## MnHg₃Se₄ (space group P4̄3m), (111) plane strained biaxially by +1%
AM05+SOC results
density of electronic states g(E) within roughly 0.2 eV on either side of the Fermi level: 0.051 states/eV per atom
max. atomic spin moment ms: 4.140 Bohr magnetons
magnitude of the largest atomic orbital magnetic moment: 0.013 Bohr magnetons

## Nb₄Al₃Mo₂ (space group P3̄m1)
r²SCAN+SOC results
density of electronic states g(E) within roughly 0.2 eV on either side of the Fermi level: 0.747 states/eV per atom